Simulation summary

* YSc₂In₃N₆ [I4mm, tetragonal]: r2SCAN (remark: doubtful) directional harmonic mean hole mass ⟨1/mh*⟩⁻¹ 0.675 m₀
* ordered Hf₀.₇₅Ti₀.₂₅O₂ [P4/mmm, tetragonal], at p = 20 GPa: optB86b-vdW+U (remark: doubtful) directional harmonic mean hole mass ⟨1/mh*⟩⁻¹ 0.688 m₀
* AlB₂N₃ [R32, rhombohedral]: rVV10 (remark: doubtful) directional harmonic mean hole mass ⟨1/mh*⟩⁻¹ 1.150 m₀
* Zn₃O₂S [Imm2, orthorhombic], at p = 12 GPa: PBE (remark: doubtful) directional harmonic mean hole mass ⟨1/mh*⟩⁻¹ 0.381 m₀
* SnSi₅Ge₆ [Cm, monoclinic], [100] axis strained by +2.4%, remaining dimensions unchanged: GFN1-xTB (tight binding) (remark: doubtful: the gap is so narrow that the bands may be inverted) directional harmonic mean hole mass ⟨1/mh*⟩⁻¹ 0.158 m₀
* Sc₂O₃ [R3̄c, rhombohedral], at p = 4 GPa: PBE (remark: doubtful) directional harmonic mean hole mass ⟨1/mh*⟩⁻¹ 1.386 m₀
* PbSrTi₂O₆ [P4mm, tetragonal], -1.5% uniaxial deformation along [110]: PBEsol (remark: doubtful) directional harmonic mean hole mass ⟨1/mh*⟩⁻¹ 1.465 m₀
* LiBiHf₂O₆ [I4̄2m, tetragonal]: PBE (remark: doubtful) directional harmonic mean hole mass ⟨1/mh*⟩⁻¹ 1.341 m₀